DFT results

| Crystal | Symmetry | Functional | Result |
|---|---|---|---|
| Na4AsI | I41/amd | r²SCAN | density 2.64 g/cm³; energy above competing phases 27 meV/atom; cohesive energy 2.24 eV/atom |
| U3Rh2AuZn3 | P-62m | r²SCAN | density 12.46 g/cm³; energy above competing phases 0 meV/atom; cohesive energy 4.35 eV/atom; states at Fermi level 0.78 per eV per atom |
| rubidium lithium indium bromide RbLi2InBr4 | Amm2 | r2SCAN+rVV10 | density 3.73 g/cm³; energy above competing phases 32 meV/atom; cohesive energy 3.10 eV/atom |
| LaScSi | I4/mmm | r²SCAN | density 4.56 g/cm³; energy above competing phases -27 meV/atom; cohesive energy 4.91 eV/atom; states at Fermi level 0.55 per eV per atom |
| UNI | P4/nmm | GGA-PBE | density 7.92 g/cm³; energy above competing phases -162 meV/atom; cohesive energy 5.59 eV/atom; states at Fermi level 1.15 per eV per atom |
| (SCl2)(PSCl3) | P1 | r2SCAN+D4 | density 1.93 g/cm³; energy above competing phases 65 meV/atom |
| TeI2 | P-3m1 | r2SCAN+rVV10 | density 4.80 g/cm³; energy above competing phases 54 meV/atom; cohesive energy 1.86 eV/atom |
| silver vanadium fluoride AgVF7 | Cccm | r2SCAN+U | density 3.47 g/cm³; energy above competing phases 49 meV/atom |